DFT results

Formula  System  Functional  Remark  Result
TiN (100), bare  reaction Zr(NMe2)4 → C8H23N4Zr* + H* (by C-H scission, on the surface's metal atoms; Zr(NMe2)4 = tetrakis(dimethylamido)zirconium) at a full inhibitor layer of aniline (bound by aniline → C6H6N* + ½ H2; 4.5 per nm²), 1.78 nm² cell, gas at 10 Pa  transition-state theory on r2SCAN+rVV10  not checked against measurements; a higher saddle may lie on the way; an unconfirmed saddle; with estimated vibrations  log10 of the reverse rate constant in s⁻¹ (250 °C) 7.8; log10 of the reaction probability per collision (250 °C) -33.6
clean (0001) facet of Ru  reaction AlMe3 → AlMe2* + Me* (AlMe3 = trimethylaluminium) at a full inhibitor layer of aniline (bound by aniline → C6H6N* + ½ H2; 1.9 per nm²), less one molecule per cell,, 1.57 nm² cell, gas at 10 Pa  transition-state theory on optB88-vdW//r2SCAN+rVV10  not checked against measurements; other bonds change too; with estimated vibrations  log10 of the reverse rate constant in s⁻¹ (250 °C) 10.7; log10 of the reaction probability per collision (250 °C) 0.0
clean (110) facet of W  reaction MoCl5 → MoCl4* + Cl* at a full inhibitor layer of isopropanol (bound by iPrOH → C3H7O* + ½ H2; 4.0 per nm²), less one molecule per cell,, 1.48 nm² cell, gas at 10 Pa  transition-state theory on r2SCAN+rVV10  not checked against measurements; from a constrained structure, not a true saddle; other bonds change too; the inhibitors move aside, over an unknown barrier; with estimated vibrations  log10 of the reverse rate constant in s⁻¹ (400 °C) 10.5
clean (110) facet of Mo  reaction Mo(NMe2)4 → Mo(NMe2)3* + NMe2* (Mo(NMe2)4 = tetrakis(dimethylamido)molybdenum), 1.12 nm² cell, gas at 10 Pa  transition-state theory on optB88-vdW//r2SCAN+rVV10  r2SCAN+rVV10 missed its lab check on sticking probabilities; a higher saddle may lie on the way; other bonds change too  log10 of the reverse rate constant in s⁻¹ (250 °C) 3.5; log10 of the reaction probability per collision (250 °C) 0.0
OH-terminated amorphous HfO$_{2}$ (6.7 OH nm⁻²)  reaction O-H* + Ru(EtCp)2 → O-Ru(EtCp)* + EtCpH (Ru(EtCp)2 = bis(ethylcyclopentadienyl)ruthenium) at a full inhibitor layer of acetylacetone (enol) (bound by Hacac + OH* → C5H7O2* + H2O; 3.3 per nm²), 1.19 nm² cell, gas at 10 Pa  transition-state theory on optB88-vdW//r2SCAN+rVV10  not checked against measurements; a higher saddle may lie on the way; a surface atom is drawn up, over an unknown barrier; an unconfirmed saddle; one patch of a glass that a learned potential made; with estimated vibrations  log10 of the reverse rate constant in s⁻¹ (250 °C) 8.8; log10 of the reaction probability per collision (250 °C) -35.1
β-Si3N4(0001) with 6.0 OH and 6.0 NH per nm²  reaction O-H* + MoF6 → O-MoF5* + HF, 1.50 nm² cell, gas at 10 Pa  transition-state theory on r2SCAN+rVV10  this method missed its lab check on sticking probabilities; the slab has a lower form  log10 of the reverse rate constant in s⁻¹ (250 °C) 5.3; log10 of the reaction probability per collision (250 °C) -7.3
disordered RuO$_{2}$ adlayer on Ru(0001) with surface OH coverage of 3.8 per nm² (model of native RuOx on Ru)  reaction O-H* + Hf(NMe2)4 → O-Hf(NMe2)3* + HNMe2 (Hf(NMe2)4 = tetrakis(dimethylamido)hafnium) at a full inhibitor layer of acetic acid (bound by AcOH + OH* → C2H3O2* + H2O; 3.8 per nm²), less one molecule per cell,, 1.57 nm² cell, gas at 10 Pa  transition-state theory on r2SCAN+rVV10  not checked against measurements; from a constrained structure, not a true saddle; one patch of a glass that a learned potential made; other bonds change too; the reference layer relaxed to a lower form; with estimated vibrations  log10 of the reverse rate constant in s⁻¹ (250 °C) 12.4; log10 of the reaction probability per collision (250 °C) 0.0
OH-terminated amorphous Al$_{2}$O$_{3}$ (7.2 OH nm⁻²)  reaction O-H* + MoOCl4 → O-MoOCl3* + HCl at a full inhibitor layer of acetylacetone (enol) (bound by Hacac + OH* → C5H7O2* + H2O; 3.6 per nm²), less one molecule per cell,, 1.11 nm² cell, gas at 10 Pa  transition-state theory on HSE06-D3(BJ)//r2SCAN+rVV10  not checked against measurements; from a constrained structure, not a true saddle; one patch of a glass that a learned potential made; the slab has a lower form; with estimated vibrations  log10 of the reverse rate constant in s⁻¹ (400 °C) 8.7; log10 of the reaction probability per collision (400 °C) -0.3